Calculated properties

Calculations on Cd6SSeTe4 (space group Cm) with DFT (LDA) yield an average electron effective mass of 0.09 m_0.